{"formula": "SiO2 (amorphous, dried, strained and exposed Si, free OH: 1.4/nm²)", "case": "C atom (in C2H6N; bonded to 3 H and N; one of 2 alike) of reacted Ta(NMe2)5 (split into C8H24N4Ta (on O) and C2H6N (on Si)), coverage 0.69 × 10¹⁴ cm⁻²", "xc": "PBEsol ΔSCF on r2SCAN+rVV10 geometries", "remark": "its lab check passed, but had no case like this; one small patch, and a learned potential made the glass; the surface is metastable, as it has a lower form; other products may be lower", "C 1s core ionization energy (relative to the vacuum level of the surface with no adsorbate, calibrated using one experimental peak) [eV]": 291.51}
{"formula": "H at an interstitial site in amorphous InGaZnO4 formed by cooling at 270 K/ps", "case": "site-averaged value", "xc": "HISS", "remark": "a learned potential made the glass; not checked against measurements; some of its traps are shallow in r2SCAN, and may ionise in a larger cell", "reaction energy ΔE for converting the hydride to OH beside two trapped electrons in the -1 charge state [eV]": -0.37}
{"formula": "Mn at the (10-12)[1-210] symmetric tilt grain boundary in hcp Ru", "case": "substituting for Ru, 1.46 solute atoms per nm²", "xc": "LDA + Landauer transport", "remark": "the same calculation in r2SCAN missed its lab check on pure metals' clean boundaries; what a magnetic solute adds depends strongly on the functional; the functionals differ on the solute's moment; may not be converged; its magnetic state is unsure", "spin-up RA product [fΩ m²]": 1.06, "specific resistance for spin-down electrons [fΩ m²]": 1.06}
{"formula": "clean amorphous HfO2 surface", "case": "reaction Hf* + Htfac(g) → Hf(tfac)* + H* (on O) (tfac = trifluoroacetylacetonate) at a top Hf atom (originally bonded to 5 O), surface unit cell of 1.19 nm²", "xc": "r2SCAN+rVV10", "remark": "not checked against measurements; one patch of a glass that a learned potential made", "reaction energy of ligand uptake [eV]": -3.31}